Calculated properties

Calculations on Ba3MoSe5 in P-62m with DFT (r2SCAN) yield a mass density of 5.91 g/cm³, a cohesive energy (E_coh) of 4.41 eV atom⁻¹ and a DOS at E_F of 0.004 per eV per atom.
With r2SCAN+rVV10, we obtain for YRu2O5 in P-1 (no spin) a mass density of 6.80 g/cm³, a cohesive energy (E_coh) of 5.89 eV atom⁻¹ and a DOS at E_F of 0.296 per eV per atom.
With DFT (r2SCAN), we obtain for the (101) MnFeCo2 surface in Pmm2 a γ_surf of 2.5 J m⁻².
Calculations on BeNiHfS4 in P3m1 with r2SCAN+rVV10 yield a net spin moment of 0.0 Bohr magnetons per atom.